Relaxed structures from a DFT study of these cases:
- MoOCl4 adsorbed on a full inhibitor layer of butanethiol (bound by BuSH → C4H9S* + ½ H2; 6.1 per nm²) on bare W(110)
- the reaction MoOCl4 → MoOCl3* + Cl* at a full inhibitor layer of butanethiol (bound by BuSH → C4H9S* + ½ H2; 6.1 per nm²) on bare W(110)
- the reaction [C4H9S]* + MoOCl4 → Cl* + [C4H9S]MoOCl3* at a full inhibitor layer of butanethiol (bound by BuSH → C4H9S* + ½ H2; 6.1 per nm²) on bare W(110)
- MoOCl4 adsorbed on a full inhibitor layer of butanethiol (bound by BuSH → C4H9S* + ½ H2; 6.1 per nm²), less one molecule per cell, on bare W(110)
- the reaction MoOCl4 → MoOCl3* + Cl* at a full inhibitor layer of butanethiol (bound by BuSH → C4H9S* + ½ H2; 6.1 per nm²), less one molecule per cell, on bare W(110)

They can include metastable forms and reference structures, such as a clean host or a free molecule. Learned potentials proposed many of the starting structures, and made any amorphous part.

A slab (C32H72S8W84), relaxed in r2SCAN+rVV10 with the first 42 atoms held:
196
Lattice="12.9382 0 0 -5.9863 11.47 0 0 0 27.5" pbc="T T F"
W 3.862 0.273 6
W 11.586 0.819 6
W 6.373 1.365 6
W 1.159 1.912 6
W 8.883 2.458 6
W 3.669 3.004 6
W -1.545 3.55 6
W 6.179 4.096 6
W 0.965 4.643 6
W 8.69 5.189 6
W 3.476 5.735 6
W -1.738 6.281 6
W 5.986 6.827 6
W 0.772 7.374 6
W 8.497 7.92 6
W 3.283 8.466 6
W -1.931 9.012 6
W 5.793 9.558 6
W 0.579 10.104 6
W -4.635 10.651 6
W 3.09 11.197 6
W 0 0 8.235
W 7.724 0.546 8.235
W 2.51 1.092 8.235
W 10.235 1.639 8.235
W 5.021 2.185 8.235
W -0.193 2.731 8.235
W 7.531 3.277 8.235
W 2.317 3.823 8.235
W 10.042 4.37 8.235
W 4.828 4.916 8.235
W -0.386 5.462 8.235
W 7.338 6.008 8.235
W 2.124 6.554 8.235
W -3.09 7.101 8.235
W 4.635 7.647 8.235
W -0.579 8.193 8.235
W 7.145 8.739 8.235
W 1.931 9.285 8.235
W -3.283 9.832 8.235
W 4.441 10.378 8.235
W -0.772 10.924 8.235
W 3.862 0.27 10.46
W 11.584 0.826 10.471
W 6.377 1.357 10.457
W 1.158 1.904 10.514
W 8.865 2.469 10.453
W 3.669 2.993 10.467
W -1.541 3.55 10.479
W 6.172 4.095 10.468
W 0.956 4.634 10.507
W 8.685 5.185 10.463
W 3.469 5.723 10.502
W -1.757 6.277 10.454
W 5.98 6.822 10.473
W 0.782 7.37 10.485
W 8.484 7.917 10.456
W 3.277 8.456 10.452
W -1.921 9.003 10.453
W 5.791 9.567 10.491
W 0.579 10.096 10.473
W -4.633 10.64 10.458
W 3.091 11.189 10.469
W 7.745 0.556 12.623
W 10.189 1.598 12.6
W 5.033 2.161 12.637
W 4.839 4.918 12.63
W -0.585 8.202 12.635
W 7.137 8.73 12.637
W -3.279 9.81 12.612
W 4.432 10.343 12.606
W 2.525 1.063 12.651
W -0.208 2.707 12.685
W 7.544 3.269 12.673
W 10.042 4.384 12.675
W -0.44 5.405 12.656
W 7.328 6.015 12.652
W 2.157 6.64 12.677
W -3.094 7.09 12.65
W 4.614 7.625 12.7
W 1.911 9.272 12.703
W -0.769 10.926 12.664
W 2.325 3.724 12.778
W -5.957 11.415 12.761
S 11.702 1.248 14.442
S 1.237 5.259 14.407
S 4.176 3.441 14.515
S 6.267 7.307 14.493
S 0.874 10.623 14.486
S -4.204 10.983 14.528
S -1.665 7.258 14.634
S 8.95 3.48 14.708
H 7.216 1.192 15.745
H 5.93 4.568 15.72
H -2.287 9.363 15.703
H 6.585 9.359 15.741
H 3.612 0.438 15.811
H 2.262 1.586 15.762
H 7.98 5.462 15.789
H 8.574 0.056 15.904
C 7.485 0.15 15.943
C 2.528 0.538 15.927
H -1.307 3.076 15.962
C 4.892 4.355 15.984
C 8.812 4.794 16.023
H 4.346 5.299 16.046
H 9.736 5.376 15.964
H 7.929 8.216 15.977
C 6.84 8.32 15.964
C -1.662 8.521 16.007
C -0.899 2.067 16.074
H -0.376 5.185 16.145
C 0.655 5.545 16.147
H -0.628 8.868 16.062
H 0.188 2.123 16.165
H 0.636 6.636 16.213
H 10.306 1.322 17.087
H 5.402 2.62 17.139
H 1.511 3.838 17.132
H 11.696 0.255 17.184
C 11.393 1.309 17.217
C 4.761 3.506 17.233
C 6.188 7.825 17.238
H 5.099 7.938 17.159
C 0.912 11.098 17.237
H -0.181 11.196 17.211
C -3.972 11.46 17.244
H 0.922 0.065 17.272
H 3.737 3.13 17.312
C 1.459 4.926 17.263
H 2.486 5.301 17.252
H -3.183 7.762 17.333
C -2.094 7.884 17.315
H 1.124 10.025 17.327
H -3.747 10.388 17.303
H 9.416 3.31 17.448
H 7.696 3.609 17.429
C 8.67 4.11 17.372
H 6.378 6.751 17.353
H -1.679 6.87 17.376
H 7.288 1.433 18.342
H 3.696 0.66 18.412
H 2.349 1.771 18.398
H 6.12 4.678 18.431
H 6.483 9.637 18.362
H 8.544 0.222 18.473
C 7.457 0.356 18.455
C 2.601 0.706 18.456
C 5.109 4.268 18.509
H 9.837 5.521 18.484
H 8.129 5.881 18.487
H 7.789 8.484 18.514
C 6.696 8.567 18.47
C -1.629 8.666 18.539
H -0.534 8.716 18.528
H -1.971 9.704 18.47
C 11.774 1.912 18.567
H -1.486 2.959 18.597
H -0.25 4.928 18.567
H 4.445 5.136 18.601
C 8.849 5.056 18.555
C 0.795 5.258 18.601
H -0.071 1.93 18.65
H 0.764 6.348 18.72
H 11.442 0.096 19.709
H 10.086 1.22 19.737
C 11.176 1.156 19.745
H 5.686 2.542 19.688
H 1.514 3.538 19.71
H 4.999 8.133 19.747
C 2.105 0.13 19.775
H 1.017 0.202 19.85
C 5.002 3.392 19.75
C 1.49 4.628 19.799
C -2.099 8.047 19.849
C 6.088 8.04 19.763
C 0.867 11.336 19.764
H -0.22 11.46 19.766
H 3.992 2.991 19.861
C 8.714 4.354 19.899
H 2.522 4.975 19.885
H 6.326 6.982 19.903
H -3.191 7.989 19.89
H 1.077 10.274 19.919
H -3.619 10.543 19.866
H 9.469 3.571 20.005
H 7.736 3.88 20.003
H -1.716 7.029 19.957
H 7.253 0.414 20.62
H 2.535 0.655 20.63
H 6.458 8.585 20.634
H 11.526 1.558 20.698
H 5.243 3.948 20.659
H 0.977 4.872 20.731
H 8.839 5.051 20.731
H -1.762 8.626 20.711

A slab (C32Cl4H72MoOS8W84, net moment 2 μB), relaxed in r2SCAN+rVV10 with the first 42 atoms held:
202
Lattice="12.9382 0 0 -5.9863 11.47 0 0 0 30" pbc="T T F"
W 3.862 0.273 6
W 11.586 0.819 6
W 6.373 1.365 6
W 1.159 1.912 6
W 8.883 2.458 6
W 3.669 3.004 6
W -1.545 3.55 6
W 6.179 4.096 6
W 0.965 4.643 6
W 8.69 5.189 6
W 3.476 5.735 6
W -1.738 6.281 6
W 5.986 6.827 6
W 0.772 7.374 6
W 8.497 7.92 6
W 3.283 8.466 6
W -1.931 9.012 6
W 5.793 9.558 6
W 0.579 10.104 6
W -4.635 10.651 6
W 3.09 11.197 6
W 0 0 8.235
W 7.724 0.546 8.235
W 2.51 1.092 8.235
W 10.235 1.639 8.235
W 5.021 2.185 8.235
W -0.193 2.731 8.235
W 7.531 3.277 8.235
W 2.317 3.823 8.235
W 10.042 4.37 8.235
W 4.828 4.916 8.235
W -0.386 5.462 8.235
W 7.338 6.008 8.235
W 2.124 6.554 8.235
W -3.09 7.101 8.235
W 4.635 7.647 8.235
W -0.579 8.193 8.235
W 7.145 8.739 8.235
W 1.931 9.285 8.235
W -3.283 9.832 8.235
W 4.441 10.378 8.235
W -0.772 10.924 8.235
W -1.769 6.309 10.431
W 8.483 7.923 10.446
W 3.101 11.199 10.44
W 3.869 0.27 10.464
W 11.583 0.822 10.493
W 6.387 1.353 10.457
W 1.153 1.901 10.509
W 8.872 2.461 10.459
W 3.681 2.988 10.451
W -1.54 3.544 10.472
W 6.177 4.087 10.459
W 0.972 4.646 10.483
W 8.68 5.179 10.454
W 3.464 5.727 10.507
W 5.977 6.822 10.479
W 0.769 7.373 10.499
W 3.277 8.435 10.498
W -1.931 9.016 10.453
W 5.786 9.559 10.496
W 0.56 10.098 10.469
W -4.632 10.649 10.457
W -0.5 5.431 12.546
W 2.547 1.056 12.635
W 10.222 1.594 12.612
W 5.04 2.158 12.638
W 4.868 4.881 12.623
W 7.332 5.985 12.631
W -3.095 7.104 12.634
W 7.168 8.756 12.605
W 1.946 9.311 12.573
W -3.268 9.816 12.619
W 7.758 0.561 12.666
W -0.147 2.812 12.738
W 7.557 3.266 12.681
W 2.403 3.717 12.687
W 10.015 4.395 12.661
W 4.41 10.317 12.709
W -0.725 10.921 12.686
W 2.101 6.48 12.839
W 4.644 7.565 12.767
W -0.612 8.214 12.751
W -5.973 11.448 12.775
O 1.112 8.083 13.95
S 11.797 1.439 14.432
S 0.827 4.676 14.364
S 4.224 3.441 14.539
S 6.488 7.376 14.464
S -4.239 11.055 14.502
S 8.944 3.474 14.708
S -1.88 7.324 14.712
S 0.815 11.134 14.749
Cl 3.378 6.947 15.049
Cl 4.398 10.197 15.091
Mo 2.176 9.193 15.437
H 2.016 1.688 15.717
H -3.186 9.097 15.735
H 6.091 1.696 15.78
H 7.909 5.4 15.824
H 6.881 9.342 15.814
H 3.413 0.61 15.898
C 2.322 0.662 15.937
H 6.119 3.977 15.896
C 5.058 4.184 16.043
H -0.8 4.567 16.045
H 4.896 5.259 15.986
H 0.057 6.106 16.018
C 7.008 8.277 16.014
C -2.289 8.564 16.04
H 11.276 2.94 16.139
C 8.735 4.73 16.072
C 0.187 5.026 16.064
H 9.658 5.316 16.078
H 8.07 8.05 16.099
H -1.456 9.267 16.075
C 6.661 0.848 16.162
C 11.814 1.992 16.198
H 7.692 1.169 16.329
H -0.075 2.183 16.429
Cl 0.702 8.068 16.906
H 10.09 0.978 16.984
H 5.147 7.982 17.052
C 1.744 0.119 17.231
H 11.558 0.069 17.157
H 0.653 0.151 17.19
C 11.155 1.083 17.207
H 3.404 3.526 17.237
C 6.216 7.819 17.219
H 1.252 3.582 17.274
C 4.491 3.597 17.32
C 0.994 4.646 17.276
H 1.928 5.218 17.294
H -3.98 10.532 17.322
H 4.981 0.243 17.376
C 6.076 0.204 17.407
H 9.239 3.153 17.442
H 7.54 3.527 17.406
C 8.533 3.989 17.386
H 6.361 6.743 17.369
H -1.774 6.974 17.392
H -3.468 7.396 17.419
C -2.461 7.825 17.362
H 0.359 10.615 17.435
H 4.85 2.574 17.453
Cl 2.988 9.946 17.63
H 6.439 9.647 18.316
H 1.922 1.926 18.386
H -0.802 4.457 18.443
H 4.34 5.421 18.442
C 2.231 0.878 18.465
H 3.325 0.894 18.478
C 4.837 4.448 18.54
H 5.911 4.662 18.547
C 0.158 4.98 18.515
H -0.065 6.05 18.496
C 6.638 8.581 18.473
H -1.17 9.056 18.545
C 11.36 1.649 18.612
C 8.719 4.875 18.615
H 9.736 5.28 18.608
H 8.053 5.744 18.551
H 7.721 8.487 18.618
C -2.2 8.693 18.589
H -2.837 9.58 18.561
C 6.606 0.844 18.686
H 7.698 0.79 18.654
H 6.352 1.908 18.717
H 10.909 2.646 18.672
H -0.506 1.803 18.781
H 9.702 0.654 19.596
H 4.818 8.217 19.581
C 10.783 0.761 19.705
C 5.897 8.099 19.712
H 5.215 11.223 19.658
H 0.623 0.242 19.786
C 1.714 0.29 19.772
H 3.382 3.516 19.849
C 0.838 4.632 19.828
C 6.099 0.139 19.935
H 1.063 3.564 19.892
C 4.439 3.786 19.853
C 8.47 4.13 19.92
H 1.774 5.184 19.937
H 6.102 7.042 19.904
C -2.43 7.944 19.895
H 0.437 10.566 19.935
H -3.901 10.745 19.926
H 5.005 0.149 19.987
H 5.008 2.871 20.027
H 9.131 3.264 20.012
H 7.444 3.76 19.978
H -1.786 7.062 19.958
H -3.465 7.603 19.985
H 2.034 0.892 20.625
H 6.194 8.663 20.599
H 10.991 1.173 20.695
H 4.609 4.452 20.702
H 0.201 4.886 20.678
H 6.479 0.611 20.844
H 8.642 4.776 20.784
H -2.209 8.576 20.759

A slab (C32Cl4H72MoOS8W84), relaxed in r2SCAN+rVV10 with the first 42 atoms held:
202
Lattice="12.9382 0 0 -5.9863 11.47 0 0 0 30" pbc="T T F"
W 3.862 0.273 6
W 11.586 0.819 6
W 6.373 1.365 6
W 1.159 1.912 6
W 8.883 2.458 6
W 3.669 3.004 6
W -1.545 3.55 6
W 6.179 4.096 6
W 0.965 4.643 6
W 8.69 5.189 6
W 3.476 5.735 6
W -1.738 6.281 6
W 5.986 6.827 6
W 0.772 7.374 6
W 8.497 7.92 6
W 3.283 8.466 6
W -1.931 9.012 6
W 5.793 9.558 6
W 0.579 10.104 6
W -4.635 10.651 6
W 3.09 11.197 6
W 0 0 8.235
W 7.724 0.546 8.235
W 2.51 1.092 8.235
W 10.235 1.639 8.235
W 5.021 2.185 8.235
W -0.193 2.731 8.235
W 7.531 3.277 8.235
W 2.317 3.823 8.235
W 10.042 4.37 8.235
W 4.828 4.916 8.235
W -0.386 5.462 8.235
W 7.338 6.008 8.235
W 2.124 6.554 8.235
W -3.09 7.101 8.235
W 4.635 7.647 8.235
W -0.579 8.193 8.235
W 7.145 8.739 8.235
W 1.931 9.285 8.235
W -3.283 9.832 8.235
W 4.441 10.378 8.235
W -0.772 10.924 8.235
W 6.376 1.36 10.447
W 3.683 2.987 10.439
W 8.682 5.172 10.443
W -1.771 6.291 10.434
W 8.485 7.925 10.429
W -1.936 9.015 10.429
W -4.635 10.656 10.448
W 3.862 0.27 10.451
W 11.577 0.826 10.526
W 1.147 1.9 10.51
W 8.869 2.445 10.482
W -1.539 3.544 10.496
W 6.175 4.092 10.451
W 0.974 4.643 10.494
W 3.471 5.735 10.5
W 5.976 6.825 10.467
W 0.75 7.362 10.498
W 3.278 8.45 10.531
W 5.796 9.572 10.48
W 0.573 10.105 10.474
W 3.092 11.194 10.474
W 2.546 1.059 12.62
W 5.034 2.179 12.612
W 4.863 4.873 12.63
W 7.333 5.979 12.605
W -3.111 7.115 12.596
W 7.185 8.765 12.554
W -3.26 9.803 12.616
W -0.759 10.898 12.641
W 7.735 0.57 12.716
W 10.225 1.565 12.721
W -0.146 2.846 12.735
W 7.552 3.28 12.678
W 2.415 3.691 12.651
W 9.989 4.369 12.659
W -0.593 5.458 12.661
W 2.075 6.466 12.745
W 4.689 7.586 12.744
W -0.6 8.212 12.685
W 1.91 9.33 12.704
W 4.446 10.284 12.745
W -5.951 11.46 12.809
O 1.064 7.963 13.852
S 0.954 4.711 14.318
S 11.904 1.52 14.474
S -1.696 6.917 14.546
S 6.649 7.371 14.459
S -4.227 11.001 14.503
S 4.336 3.446 14.578
S 8.955 3.504 14.702
Cl 3.572 6.698 14.717
S 0.46 11.197 14.728
Mo 2.833 10.763 14.809
Cl 5.109 10.122 15.171
H 3.183 1.24 15.525
H 6.391 3.898 15.722
H -1.913 9.004 15.719
H 8.034 5.474 15.821
H 7.455 9.2 15.82
C 2.284 0.718 15.851
H 1.479 1.449 15.912
H 5.261 5.252 15.882
H 0.799 6.441 15.898
H 4.943 1.135 15.958
C 5.368 4.171 15.975
H 9.785 5.319 16.026
H 8.433 7.736 16.012
C -1.355 8.1 15.978
C 7.413 8.125 15.984
H -0.285 8.327 15.962
C 8.838 4.779 16.064
C 0.757 5.361 16.058
C 5.951 0.791 16.168
H 6.637 1.636 16.151
C -0.944 2.125 16.239
H 11.062 2.693 16.31
H -0.093 2.808 16.26
H -0.259 5.065 16.324
Cl 2.341 8.999 16.464
Cl 8.987 0.813 16.697
H 2.783 5.185 16.66
H 5.529 7.971 16.999
H -2.624 10.773 17.026
H 11.333 0.284 17.101
C 1.801 4.934 17.057
C -3.504 11.409 17.136
H 1.778 3.849 17.212
C 6.587 7.768 17.2
H 0.112 0.573 17.295
C 12.072 1.053 17.303
H 3.861 3.394 17.295
C 4.915 3.676 17.339
H -2.889 7.308 17.264
C -1.809 7.481 17.287
H -4.348 10.729 17.292
H 0.923 10.747 17.336
C 8.653 4.086 17.404
H -1.345 6.496 17.412
H 6.67 6.696 17.394
C 0.09 11.44 17.448
H 9.313 3.217 17.457
H 7.644 3.669 17.476
H 5.458 2.771 17.601
H -0.795 10.814 17.565
H 3.481 1.52 18.196
H 4.567 5.627 18.185
H 1.259 6.694 18.181
H 6.838 9.625 18.237
C 2.633 0.85 18.351
H 1.747 1.492 18.424
C 1.578 5.667 18.391
C 7.02 8.561 18.43
H -1.924 9.325 18.365
H 7.067 1.533 18.548
C 5.094 4.704 18.452
H 6.15 4.979 18.531
H 8.354 5.907 18.546
C -1.462 8.345 18.494
H -0.381 8.517 18.518
C 8.938 4.98 18.605
H 9.987 5.287 18.574
H 8.102 8.454 18.58
C 6.322 0.754 18.739
C 11.784 1.632 18.686
H 10.816 2.141 18.651
H -0.387 4.819 18.829
H -0.41 2.39 18.946
H 2.534 5.759 18.908
H 5.411 1.255 19.079
C 0.587 4.964 19.306
H 5.192 8.235 19.539
H 1.791 10.839 19.526
H 5.003 11.266 19.501
H 0.963 3.978 19.59
C 2.818 0.083 19.654
H 3.565 3.855 19.738
C 6.27 8.135 19.684
H -2.211 11.03 19.671
H 12.71 0.035 19.827
C 11.746 0.544 19.75
C 4.608 4.179 19.796
H -3.029 7.641 19.824
C -1.941 7.753 19.813
H -3.956 10.807 19.789
C 0.852 11.304 19.838
C 8.658 4.273 19.925
H 6.479 7.09 19.931
H 9.244 3.353 20.004
H 7.605 3.993 20.009
H -1.509 6.767 19.991
H 5.199 3.319 20.118
H 0.14 10.502 20.053
H 0.425 5.53 20.225
H 2.796 0.755 20.514
H 6.551 8.745 20.546
H 4.677 4.943 20.574
H 11.508 0.955 20.733
H -1.666 8.395 20.653
H 7.016 0.379 20.768
H 8.907 4.905 20.779
